Calculated properties

compound	space group	system	method	magnetization M [Bohr magnetons per atom]
Li2 Mn1 Se4 Si1	I-42m	+2.25% biaxial strain in the (001) plane	AM05	0.62
breathing pyrochlore CuInCr4Se8	-	spins parallel	GGA-PBEsol	0.85
Hg1 Mn5 Se3 Te3	P3m1	-	r2SCAN meta-GGA	2.08
Ni3 Pt2 Ru1	P3m1	-	r2SCAN meta-GGA	0.34